{"compound": "rutile titanium dioxide", "system": "Cu substituting for Ti, spin-polarized, total moment 2 μB at charge state -1 and 1 μB at charge state -2", "method": "DD-r2SCAN", "remark": "depends on the cell's size; the host also self-traps holes; such barriers missed their lab check, and real ones can be far lower", "classical thermal barrier for hole capture from the 1D configuration-coordinate model, starting charge state -2 [eV]": 0.04, "Marcus barrier for valence-band hole capture by the -2 charge state [eV]": 0.03}